DFT results

[LDA against the same structure relaxed again] CeCoB4 [Pbam, no. 55], compare: structure: relative energy ΔE_LDA with respect to the trial's reported lower-energy structure = 57 meV/atom